Computed values

- Mn<sub>4</sub>F<sub>15</sub> in C2: PBE+U density 3.04 g/cm³